DFT results

When rhombohedral C₂VWZr (space group R3m) is calculated with DFT-PBEsol, the formation energy is -0.43 eV per atom. When a two-dimensional crystal of PtSe₈Sn₂Zr (+2.25% in-plane biaxial strain) is calculated with PBE0@PBE, the ionization potential is 6.72 eV.